Computed values

## molecular H2 at an interstitial site in a-InGaZnO4 with a reduced density of 5.24 g/cm³
HSE06 hybrid DFT results
remark: a learned potential made the glass; not checked against measurements
scatter (one standard deviation) among sites beside voids of the lowest single-step reaction barrier from H2 to one H on a metal atom and an OH group in charge state 0: 0.21 eV
standard deviation σ over sites neighbouring voids of the smallest energy barrier for H2 to reach another site in one jump in the 0 charge state: 0.55 eV

## single H2 molecule in an interstitial position in amorphous 5:1 Ga-Zn oxide
HSE06 (relaxed in HSE06) results
remark: a learned potential made the glass; not checked against measurements
scatter (one standard deviation) among sites beside voids of the lowest single-step reaction barrier from H2 to one H on a metal atom and an OH group in charge state 0: 0.20 eV
standard deviation σ over sites neighbouring voids of the smallest energy barrier for H2 to reach another site in one jump in the 0 charge state: 0.48 eV